Relaxed structures from a DFT study of the reaction SiH3Cl* → SiH2Cl* + H* on Si-terminated NiSi2(111) precovered with 5.2 CH2CHCH2 per nm²

They can include metastable forms and reference structures, such as a clean host or a free molecule. Learned potentials proposed many of the starting structures, and made any amorphous part.

A slab (C18H30Ni36Si72), relaxed in rev-vdW-DF2 with the first 54 atoms held:
156
Lattice="11.5344 0 0 -5.7672 9.9891 0 0 0 30" pbc="T T F"
Si 0 2.22 6
Si 3.845 2.22 6
Si 7.69 2.22 6
Si -1.922 5.55 6
Si 1.922 5.55 6
Si 5.767 5.55 6
Si -3.845 8.879 6
Si 0 8.879 6
Si 3.845 8.879 6
Ni 1.922 1.11 6.785
Ni 5.767 1.11 6.785
Ni 9.612 1.11 6.785
Ni 0 4.44 6.785
Ni 3.845 4.44 6.785
Ni 7.69 4.44 6.785
Ni -1.922 7.769 6.785
Ni 1.922 7.769 6.785
Ni 5.767 7.769 6.785
Si 0 0 7.57
Si 3.845 0 7.57
Si 7.69 0 7.57
Si -1.922 3.33 7.57
Si 1.922 3.33 7.57
Si 5.767 3.33 7.57
Si -3.845 6.659 7.57
Si 0 6.659 7.57
Si 3.845 6.659 7.57
Si 1.922 1.11 9.139
Si 5.767 1.11 9.139
Si 9.612 1.11 9.139
Si 0 4.44 9.139
Si 3.845 4.44 9.139
Si 7.69 4.44 9.139
Si -1.922 7.769 9.139
Si 1.922 7.769 9.139
Si 5.767 7.769 9.139
Ni 0 0 9.924
Ni 3.845 0 9.924
Ni 7.69 0 9.924
Ni -1.922 3.33 9.924
Ni 1.922 3.33 9.924
Ni 5.767 3.33 9.924
Ni -3.845 6.659 9.924
Ni 0 6.659 9.924
Ni 3.845 6.659 9.924
Si 0 2.22 10.709
Si 3.845 2.22 10.709
Si 7.69 2.22 10.709
Si -1.922 5.55 10.709
Si 1.922 5.55 10.709
Si 5.767 5.55 10.709
Si -3.845 8.879 10.709
Si 0 8.879 10.709
Si 3.845 8.879 10.709
Si -1.908 3.328 12.287
Si 1.944 3.313 12.288
Si 5.78 3.331 12.299
Si -3.811 6.65 12.297
Si 0.028 6.647 12.277
Si 3.871 6.628 12.293
Si -5.725 9.966 12.294
Si -1.882 9.987 12.293
Si 1.943 9.974 12.29
Ni 0.012 2.203 13.021
Ni 3.866 2.223 13.044
Ni 7.694 2.215 13.041
Ni -1.885 5.538 13.037
Ni 1.942 5.522 13.018
Ni 3.877 8.848 13.032
Ni -3.792 8.871 13.041
Ni 0.038 8.863 13.036
Ni 5.798 5.544 13.056
Si 9.619 1.089 13.74
Si 1.953 1.107 13.832
Si 5.767 1.097 13.807
Si 7.728 4.433 13.822
Si -1.876 7.747 13.824
Si 1.952 7.721 13.821
Si 5.819 7.762 13.831
Si 0.036 4.422 13.859
Si 3.869 4.432 13.885
Si -0.022 2.173 15.401
Si 7.665 2.195 15.516
Si -1.858 5.505 15.48
Si 1.975 5.464 15.453
Si 5.849 5.568 15.518
Si 0.087 8.834 15.469
Si -3.725 8.889 15.494
Si 3.918 8.865 15.46
Si 3.831 2.259 15.572
Ni 5.759 1.069 16.039
Ni 9.584 1.072 15.976
Ni 1.9 1.12 16.094
Ni 0.05 4.356 16.139
Ni 7.749 4.408 16.07
Ni -1.821 7.722 16.075
Ni 2.026 7.699 16.07
Ni 5.893 7.812 16.096
Ni 3.921 4.493 16.161
Si -0.006 0.016 16.913
Si 3.85 0.019 16.917
Si 9.646 3.249 16.914
Si 0.089 6.597 16.905
Si 4.001 6.76 16.926
Si 1.934 9.916 16.904
Si 5.811 3.317 16.973
Si -3.752 6.651 16.966
Si 1.217 2.809 17.593
H 2.105 5.425 17.867
C 3.048 4.865 18.017
C 3.995 5.886 18.622
C -0.24 0.569 18.736
C 2.617 3.577 18.662
H -2.988 8.906 18.699
H 3.421 2.84 18.78
C -1.44 2.886 18.756
H 5.011 5.513 18.806
C -2.099 9.556 18.787
H 5.449 1.896 18.896
C -0.113 2.101 18.854
H 7.101 2.53 18.858
C 6.04 2.826 18.853
H 7.081 5.445 18.949
H -2.699 5.653 18.915
C 7.878 6.198 18.858
C 1.768 9.873 18.853
H 6.47 0.076 19.044
H -1.25 8.891 19.015
H 10.34 0.195 19.142
H 8.1 0.755 19.219
H -1.317 3.874 19.235
H 0.56 0.071 19.309
H 9.276 2.372 19.289
H 3.62 6.401 19.519
H 3.288 8.46 19.572
C 2.208 8.643 19.552
H 2.19 3.77 19.672
H 2.495 1.114 19.813
H 0.321 2.324 19.848
C 3.418 0.53 19.887
C -3.763 7.183 19.969
C 5.744 3.603 20.088
H 5.656 7.38 20.087
C 1.393 7.762 20.148
H 0.309 7.899 20.163
H 4.693 3.832 20.284
H -2.819 7.508 20.42
C 6.633 7.664 20.485
H 1.777 6.872 20.65
H 7.717 3.735 20.872
C 4.185 0.685 20.974
C 6.653 3.949 21.007
H 5.113 0.124 21.111
H 6.645 8.36 21.325
H 3.919 1.392 21.762
H 6.368 4.475 21.919
